First-principles data

r2SCAN meta-GGA run on Co2NiAgAl4 (C2/m), Fe substituting for Co (Fe(Co)), 1 out of 8 finished: mean density of states in a window of roughly ±0.4 eV centred on E_F = 0.315 states/eV per atom, spin polarisation near the Fermi level = 0.84 %, cell spin magnetic moment = 7.231 μ_B, largest local spin magnetic moment μ_spin = 1.289 μ_B
r2SCAN meta-GGA run on BaCu4O4 (P4/nbm) finished: mean density of states in a window of roughly ±0.4 eV centred on E_F = 0.590 states/eV per atom, spin polarisation near the Fermi level = -37.70 %, largest local spin magnetic moment μ_spin = 0.378 μ_B
r2SCAN-L run on TiTaNbIr (F-43m), neutral Nb-on-Ta antisite defect (Nb(Ta)), supercell of 32 atoms finished: mean density of states in a window of roughly ±0.4 eV centred on E_F = 0.818 states/eV per atom
r2SCAN+D3(BJ) run on ScAl2B6 (P6/mmm), neutral Al-on-B antisite defect (Al(B)), supercell of 54 atoms finished: mean density of states in a window of roughly ±0.4 eV centred on E_F = 0.154 states/eV per atom
r2SCAN meta-GGA run on Heusler LiNi2Ge, neutral vacant Ge site (Va(Ge)), supercell of 32 atoms finished: mean density of states in a window of roughly ±0.4 eV centred on E_F = 0.565 states/eV per atom
DFT (PBEsol) run on Ti2Pd9Al (P4/mmm), Si substituting for Al, 1 in 4 finished: mean density of states in a window of roughly ±0.4 eV centred on E_F = 0.433 states/eV per atom
optPBE-vdW run on Ca2Zn3GaGe4 (P-4m2), neutral interstitial C atom (C(i)), supercell of 30 atoms finished: mean density of states in a window of roughly ±0.4 eV centred on E_F = 0.245 states/eV per atom
DFT (PBEsol) run on Co2PtCu4 (P1) finished: mean density of states in a window of roughly ±0.4 eV centred on E_F = 0.837 states/eV per atom, spin polarisation near the Fermi level = -60.15 %, largest local spin magnetic moment μ_spin = 1.597 μ_B, mixing enthalpy with respect to R3 Pt3Cu4 and R3 Co3Cu4 = -13.99 meV/atom
optB88-vdW run on Hf3Ti2C5 (C2/m), Nb substituting for Ti, 1 in 6 finished: mean density of states in a window of roughly ±0.4 eV centred on E_F = 0.166 states/eV per atom
r2SCAN+rVV10 run on Ru9Ir5 (P3m1) finished: mean density of states in a window of roughly ±0.4 eV centred on E_F = 0.839 states/eV per atom
LAK run on Mg3SiGe (Pmc21) finished: mean density of states in a window of roughly ±0.4 eV centred on E_F = 0.258 states/eV per atom
SCAN+rVV10 run on Ca2CoCuO4 (Cmmm) finished: mean density of states in a window of roughly ±0.4 eV centred on E_F = 0.362 states/eV per atom, spin polarisation near the Fermi level = -21.92 %, largest local spin magnetic moment μ_spin = 2.546 μ_B
DFT (PBEsol) run on gamma-titanium aluminide (P4/mmm) finished: mean density of states in a window of roughly ±0.4 eV centred on E_F = 0.902 states/eV per atom
r2SCAN meta-GGA run on Hf2AsP (R3m) finished: mean density of states in a window of roughly ±0.4 eV centred on E_F = 0.180 states/eV per atom
mBEEF run on Fe3Co7 (P-6m2), Zn substituting for Co (Zn(Co)) (site 1 of 4), 14.3% Zn doping finished: mean density of states in a window of roughly ±0.4 eV centred on E_F = 0.782 states/eV per atom, spin polarisation near the Fermi level = -61.60 %, cell spin magnetic moment = 18.23 μ_B, largest local spin magnetic moment μ_spin = 2.715 μ_B
r2SCAN meta-GGA run on Au4In7Bi (P-43m), Zn substituting for In (Zn(In)) (site 1 of 3), 1 out of 14 finished: mean density of states in a window of roughly ±0.4 eV centred on E_F = 0.323 states/eV per atom
HISS run on Co4InSe8 (F-43m), Bi substituting for In, 1 in 4 finished: mean density of states in a window of roughly ±0.4 eV centred on E_F = 0.234 states/eV per atom
BEEF-vdW run on Mg5Ag4Cu (P4/mmm) (remark: doubtful) finished: mean density of states in a window of roughly ±0.4 eV centred on E_F = 0.273 states/eV per atom
DFT (PBEsol) run on D022 TaPd3 (I4/mmm), vanadium substituting for Pd (site 1 of 2), 1 out of 27 finished: mean density of states in a window of roughly ±0.4 eV centred on E_F = 0.479 states/eV per atom, spin polarisation near the Fermi level = 4.08 %, cell spin magnetic moment = 1.507 μ_B, largest local spin magnetic moment μ_spin = 0.907 μ_B
HSE06 hybrid DFT run on MgZr6Al (P4/mmm), Sn substituting for Al (Sn(Al)), 1 out of 4 finished: mean density of states in a window of roughly ±0.4 eV centred on E_F = 0.724 states/eV per atom
HSE12 run on Ta3Mo2 (R-3m), vanadium substituting for Ta (next to 7 Mo and 7 Ta), 1 out of 21 finished: mean density of states in a window of roughly ±0.4 eV centred on E_F = 0.594 states/eV per atom
DFT (PBEsol) run on TiSbSe4, two-dimensional structure finished: mean density of states in a window of roughly ±0.4 eV centred on E_F = 0.353 states/eV per atom
DFT (PBEsol) run on TiNb2V2B6 (Cmmm), Ta substituting for Nb, 1 in 8 finished: mean density of states in a window of roughly ±0.4 eV centred on E_F = 0.260 states/eV per atom
HISS run on La2Pt4AlSi3 (C222), neutral vacant Pt site (Va(Pt)) (site 3 of 3), supercell of 30 atoms finished: mean density of states in a window of roughly ±0.4 eV centred on E_F = 0.416 states/eV per atom